First-principles data

TASK run on interstitial O atom close to the interface between SiO2 and 4H-SiC(11-20), d = 0.0 Å from interface 1 into a-SiO2, bonding: 3 Si (q = +2), 2 Si (q = -2) (remark: one site in one model; includes a wider rearrangement of the stack; the defect moves or rebonds away from this site; its depth differs with its charge; the same calculation in HSE06 missed its lab check) finished: thermodynamic transition level ε(+2/0) relative to the 4H-SiC valence band maximum = 1.08 eV
TASK run on interstitial C atom close to the interface between Al2O3 and 4H-SiC(0001), 3.1 Å from interface 1 on the amorphous Al2O3 side, Si face (0001) of 4H-SiC, q = +2: 1 Al + 2 O bonds, q = -4: 4 Al bonds (remark: one site in one model; includes a wider rearrangement of the stack; the defect moves or rebonds away from this site; not converged with the cell's size; its depth differs with its charge; the same calculation in HSE06 missed its lab check) finished: thermodynamic transition level ε(-3/-4) relative to the 4H-SiC valence band maximum = 2.10 eV